Crystal; Space group; System; Theory; Remark; Result; experiment
Sn2Si7C; R3m; (11-20) surface, 3.8 Å film; HSE06; doubtful: it includes the strain energy of another functional's geometry; surface formation energy 1.05 J m-2; -
La₄AgAl; P4/mmm; neutral Ag(La) center (next to 4 Ag, 1 Al and 9 La), 24-atom supercell, elemental reference states; PET-OMat-S (machine-learned potential); -; E_form -0.07 eV; -
La2PbI2; R-3m; sheet, 2 layers; r²SCAN+D3(BJ); -; electron affinity (EA) 4.01 eV; -
ordered Mg₀.₂Zn₀.₈Pt; P4/mmm; -; PBEsol; -; K0 188 GPa; -
PbCO2Cl; C2/m; (110) surface, 12.4 Å film; HSE06; -; theoretical band gap Eg 4.49 eV; -
V₁₅Rh; Pm3̄m; neutral Cᵢ center, 32-atom supercell; HISS; -; mean density of states in a window of roughly ±0.4 eV centred on EF 0.877 states/eV per atom; -
Mg3Sc3CuGe2; P31m; Pb substituting for Ge, 1 in 6; HSE06; -; mean density of states in a window of roughly ±0.4 eV centred on EF 0.316 states/eV per atom; -
Ag₅Al₇; Pm; Cd(Ag) center (site 1 of 4), 1 out of 10; r2SCAN; -; substitutional energy 0.50 eV; -
Sc2Rh4ZnGa; P4/mmm; neutral Rh-on-Sc antisite (site 1 of 2), 32-atom cell, from the pure elements; HSE06; doubtful: it includes the strain energy of another functional's geometry; E_form 3.24 eV; -
Mg₂YGa₄; C2/c; -; PBEsol; -; K0 63 GPa; -
Ga₂Ti₂O₇; P2₁/c; Al(Ga) center, 1 out of 8; r²SCAN+D3(BJ); doubtful: it includes the strain energy of another functional's geometry; substitutional energy -2.94 eV; -
Au₈Al; C2/m; -; EAM (force field); -; volume per atom 17.0 Å³ per atom; -
pyrite-type RuO₂; -; Ga(Ru) center, 1 out of 8; PBEsol; -; mean density of states in a window of roughly ±0.4 eV centred on EF 0.549 states/eV per atom; -
Ag₄Zn₅Al; P4/mmm; (1 1 0)-oriented surface, 7.9 Å thick; r2SCAN; -; work function φ 4.34 eV; -
NbCl₂I₂; Immm; -; evGW@r²SCAN; -; "theoretical largest spacing between adjacent energy levels near the Fermi level 2.363 eV; theoretical ε(lowest unoccupied) − ε(highest occupied) 2.363 eV"; -
GaSb; I4̄m2; (1 0 0)-oriented surface, 10.9 Å thick; r2SCAN; -; work function φ 4.52 eV; GaSb (F-43m): work function 4 eV (single crystal, (100) face, p-type)
Ti₅Ge; Cmmm; (0 1 0)-oriented surface, 6.4 Å thick; OFR2; -; work function φ 4.44 eV; -
ordered Zr₀.₅Ti₀.₅SeTe; P2/m; free-standing 2D crystal, 3L; r²SCAN+D3(BJ); -; work function φ 5.16 eV; -
MnCoNiSe₃; P2₁/m; free-standing 2D crystal, 1-layer-thick film; rVV10; doubtful; net spin moment 0.12 μB/atom; -
Zn₂Cr₃GaSe₈; R3̄m; neutral Ga(Cr) center, 28-atom supercell; PBEsol+DMFT; not the ground state; "largest paramagnetic-state d-shell local moment at long times 3.236 μ_B; largest instantaneous d-shell magnetic moment 3.436 μ_B"; -
HfRhNi₄; F4̄3m; -; AM05; -; mean density of states in a window of roughly ±0.4 eV centred on EF 1.426 states/eV per atom; -
Hg₃S₂Se; Cc; (0 1 0)-oriented surface, 12.7 Å thick; r2SCAN; -; IP 5.64 eV; -
ordered K₀.₅Na₀.₅HgBr₃; R3̄; (112̄0)-oriented surface, 3.6 Å thick; LDA; -; electron affinity (EA) 3.32 eV; -
Au₄In₂SnSb; I4/mmm; Bi(Sn) center, 1 out of 4; r2SCAN; -; mean density of states in a window of roughly ±0.4 eV centred on EF 0.399 states/eV per atom; -